Computed values

Calculations on Co2Zr2Si [Cmmm] with r2SCAN yield an intraband plasma frequency of 2.83 eV, a root-mean-square Fermi velocity of 2.46 ×10⁵ m/s, a bulk resistivity × electron mean free path of 17.7 ×10⁻¹⁶ Ω m², a smallest principal plasma frequency of 2.07 eV, a highest plasma frequency ωp in any direction of 3.32 eV and a ρ × λ (best axis) of 13.2 ×10⁻¹⁶ Ω m².
Calculations on AuRhMg2 [P4/mmm] with r2SCAN yield an intraband plasma frequency of 5.30 eV, a root-mean-square Fermi velocity of 8.12 ×10⁵ m/s, a bulk resistivity × electron mean free path of 15.4 ×10⁻¹⁶ Ω m², a smallest principal plasma frequency of 5.21 eV, a highest plasma frequency ωp in any direction of 5.35 eV and a ρ × λ (best axis) of 14.9 ×10⁻¹⁶ Ω m².
Calculations on ZnRh4Zr5 [P4/mmm] with r2SCAN yield an intraband plasma frequency of 4.83 eV, a root-mean-square Fermi velocity of 4.59 ×10⁵ m/s, a bulk resistivity × electron mean free path of 10.1 ×10⁻¹⁶ Ω m², a smallest principal plasma frequency of 3.14 eV, a highest plasma frequency ωp in any direction of 5.48 eV and a ρ × λ (best axis) of 7.96 ×10⁻¹⁶ Ω m².
Calculations on Ba3Au4Zn2Al2 [P-3m1] with r2SCAN yield an intraband plasma frequency of 3.72 eV, a root-mean-square Fermi velocity of 5.28 ×10⁵ m/s, a bulk resistivity × electron mean free path of 21.7 ×10⁻¹⁶ Ω m², a smallest principal plasma frequency of 2.39 eV, a highest plasma frequency ωp in any direction of 4.24 eV and a ρ × λ (best axis) of 17.6 ×10⁻¹⁶ Ω m².
With r2SCAN, we obtain for Au4Pd5Mg4 [I4/m] an intraband plasma frequency of 5.22 eV, a root-mean-square Fermi velocity of 7.13 ×10⁵ m/s, a bulk resistivity × electron mean free path of 13.8 ×10⁻¹⁶ Ω m², a smallest principal plasma frequency of 5.07 eV, a highest plasma frequency ωp in any direction of 5.51 eV and a ρ × λ (best axis) of 12.1 ×10⁻¹⁶ Ω m².
With r2SCAN+rVV10, we obtain for Ca5Bi3 [P63/mcm] an intraband plasma frequency of 0.76 eV, a root-mean-square Fermi velocity of 2.49 ×10⁵ m/s, a bulk resistivity × electron mean free path of 234 ×10⁻¹⁶ Ω m², a smallest principal plasma frequency of 0.51 eV, a highest plasma frequency ωp in any direction of 1.10 eV and a ρ × λ (best axis) of 116 ×10⁻¹⁶ Ω m².
With r2SCAN, we obtain for InMg2Ca [Pmmn] an intraband plasma frequency of 3.72 eV, a root-mean-square Fermi velocity of 6.32 ×10⁵ m/s, a bulk resistivity × electron mean free path of 24.0 ×10⁻¹⁶ Ω m², a smallest principal plasma frequency of 3.21 eV, a highest plasma frequency ωp in any direction of 4.49 eV and a ρ × λ (best axis) of 18.4 ×10⁻¹⁶ Ω m².
With r2SCAN+rVV10, we obtain for Rb2Pa2UTe6 [C2/m] an intraband plasma frequency of 0.90 eV, a root-mean-square Fermi velocity of 1.69 ×10⁵ m/s, a bulk resistivity × electron mean free path of 116 ×10⁻¹⁶ Ω m², a smallest principal plasma frequency of 0.29 eV, a highest plasma frequency ωp in any direction of 1.22 eV and a ρ × λ (best axis) of 61.6 ×10⁻¹⁶ Ω m².